Simulation summary

* β-MgPd3 in Pm-3m: AM05 volume 14.8 Å³ per atom
* cubic Li$_{2}$InCd in Fm$\bar{3}$m, no. 225, under 2 GPa: GGA-PBEsol (remark: doubtful) avg. Fermi velocity v$_{F}$ 12.60 10⁵ m/s
* K2Se3 in Cmc21, -3% biaxial strain in the (010) plane: GW (G0W0 from PBE) computed smallest valence-to-conduction band gap at the same k-point 1.516 eV
* orthorhombic ordered Ta$_{0.2}$Nb$_{0.8}$N in Amm2, no. 38, (001) biaxial strain, ε = +0.8%: r²SCAN N(E) within ~0.2 eV of E$_{F}$ 0.065 states/eV per atom, E$_{strain}$ 3.200 meV/atom, mean in-plane stress σ$_{∥}$ (positive = tensile) 5.903 GPa
* trigonal S in P3$_{2}$21, no. 154, (0001) biaxial strain, ε$_{∥}$ = +1.5%, ε$_{⊥}$ = 0: PET-OMAD-S+D3(BJ) (machine-learned potential) lowest zone-center optical phonon frequency (negative if imaginary) 38.26 1/cm
* A-type Pr2O3 in P-3m1, +2% biaxial strain in the (10-10) plane: LDA (VWN) magnetization M 0.80 μB per atom
* orthorhombic Ti$_{2}$ZrNbGe$_{2}$Si$_{6}$ in C222, no. 21: PW91 N(E) within ~0.4 eV of E$_{F}$ 0.295 states/eV per atom
* monoclinic Ge$_{2}$Sb$_{2}$S$_{2}$Te$_{3}$ in Cm, no. 8, under 6 GPa: PBE0@PBE (remark: doubtful: the step to a band edge, which was taken from another method's bands, may not hold here) computed smallest valence-to-conduction band gap at the same k-point 0.972 eV